Simulation summary

Within LDA, Zr6FeTeS (P-6) is found to have a DOS near EF (about ±0.4 eV) of 0.840 states/eV per atom and a Zr6FeTe2–Zr6FeS2 mixing energy (P-62m endmembers as reference) of -0.300 meV per atom.

A neutral selenium vacancy (V_Se) (site 1 of 2) in Hf2SSe2Te (Pm) (24-atom simulation cell) was studied in LDA, where its DOS near EF (about ±0.4 eV) equals 0.326 states/eV per atom.

A phosphorus substitutional on tin (P_Sn) (next to 1 Ge and 3 Sn) in Ge3Sn (P3m1) (P doping level: 11.1%) was studied in AM05, where its DOS near EF (about ±0.4 eV) equals 0.161 states/eV per atom.

Within PBE, a germanium substitutional on aluminum (Ge_Al) (next to 6 Al and 6 Ta) in Al2C4Ta3Ti3 (P3m1) (1 out of 8) is found to have a DOS near EF (about ±0.4 eV) of 0.332 states/eV per atom.

Within PBE, CuNiSSe (P3m1) is found to have a DOS near EF (about ±0.4 eV) of 0.533 states/eV per atom.

Within GFN1-xTB (tight binding), CSi2 (P3m1) is found to have a DOS near EF (about ±0.4 eV) of 0.112 states/eV per atom.

A neutral Ti-on-Mn antisite in Ti2MnCo (Fm-3m) (32-atom cell) was studied in RPBE, where its DOS near EF (about ±0.4 eV) equals 0.685 states/eV per atom.

Eu2SSe (P4/mmm) was studied in PBE (remark: doubtful), where its DOS near EF (about ±0.4 eV) equals 0.248 states/eV per atom and its spin polarization near EF equals 81.62 %.

Within PBE+D3(BJ), a chlorine substitutional on selenium (Cl_Se) (next to 3 Sc) in NbS2ScSe2 (P3m1) (Cl doping level: 12.5%) is found to have a DOS near EF (about ±0.4 eV) of 0.613 states/eV per atom.

Within revTPSS, NbWMo2S8 (Pmm2) is found to have a DOS near EF (about ±0.4 eV) of 0.236 states/eV per atom.

Within WC, Mo3RuSi8 (Cmmm) is found to have a DOS near EF (about ±0.4 eV) of 0.337 states/eV per atom.

Within LDA, a free-standing 2D crystal of NbS2 (remark: doubtful) is found to have a DOS near EF (about ±0.4 eV) of 0.674 states/eV per atom.

A carbon substitutional on nitrogen (C_N) (next to 4 Hf and 2 Zr) in HfNZr (Cmmm) (1 out of 8) was studied in PBEsol, where its DOS near EF (about ±0.4 eV) equals 0.488 states/eV per atom.

Within PBE, a lead substitutional on platinum (Pb_Pt) in L11 PdPt (1 out of 16) (remark: doubtful) is found to have a DOS near EF (about ±0.4 eV) of 1.480 states/eV per atom.

Within LDA+SOC, CSZr2 MAX phase (remark: doubtful: the average over energy may be far from the value at the Fermi level itself, and can even change the other way) is found to have a DOS near EF (about ±0.4 eV) of 0.240 states/eV per atom.

Within PBEsol, B2CoFe (Pmn21) is found to have a DOS near EF (about ±0.4 eV) of 0.671 states/eV per atom, a spin polarization near EF of -52.64 % and a largest single-site spin moment (m_max) of 1.116 μ_B.